| formula | symmetry | theory | result |
|---|---|---|---|
| CuWMoO7 | P-1 | r²SCAN, with HSE06's ε∞ | maximum zone-center phonon frequency with LO-TO splitting 1021 cm⁻¹; highest principal index of refraction 2.31 |
| Na2CuTiO4 | P-1 | r²SCAN+U, with HSE06's ε∞ | maximum zone-center phonon frequency with LO-TO splitting 731 cm⁻¹; birefringence in the static limit 3.31 |
| Na3SrFe2(PO4)3 | C2/c | r²SCAN+U, with HSE06's ε∞ | maximum zone-center phonon frequency with LO-TO splitting 1179 cm⁻¹; inverse effective dielectric constant (1/ε∞ − 1/ε_0) 0.258 |
| Na4CaFe3(PO4)4 | P2/m | r²SCAN+U, with HSE06's ε∞ | maximum zone-center phonon frequency with LO-TO splitting 1176 cm⁻¹; inverse effective dielectric constant (1/ε∞ − 1/ε_0) 0.273 |
| Cu2Ti3O8 | C2/m | r²SCAN+U, with HSE06's ε∞ | maximum zone-center phonon frequency with LO-TO splitting 763 cm⁻¹; birefringence in the static limit 2.73 |
| CaCoTi2O6 | P4_2/nmc | r²SCAN+U, with PBEsol+U's ε∞ | maximum zone-center phonon frequency with LO-TO splitting 780 cm⁻¹; highest principal index of refraction 2.67 |
| FeNbO4 | Pmmn | r²SCAN+U, with HSE06's ε∞ | maximum zone-center phonon frequency with LO-TO splitting 826 cm⁻¹ |
| titanium(III) oxide (Ti2O3) | Pbca | r²SCAN+U, with HSE06's ε∞ | maximum zone-center phonon frequency with LO-TO splitting 740 cm⁻¹ |
| YTiRuO6 | P312 | r²SCAN, with HSE06's ε∞ | maximum zone-center phonon frequency with LO-TO splitting 756 cm⁻¹; birefringence in the static limit 2.57 |
| Gd3W2P3N12 | Ia-3d | r²SCAN, with PBEsol+U's ε∞ | maximum zone-center phonon frequency with LO-TO splitting 1011 cm⁻¹ |
| Ti2V3O10 | Pmn2_1 | r²SCAN+U, with HSE06's ε∞ | maximum zone-center phonon frequency with LO-TO splitting 879 cm⁻¹; highest principal index of refraction 2.63 |
| PbCu2O3 | Pmmn | r²SCAN+U+rVV10, with HSE06's ε∞ | maximum zone-center phonon frequency with LO-TO splitting 670 cm⁻¹; summed width of the hyperbolic frequency windows 316 cm⁻¹ |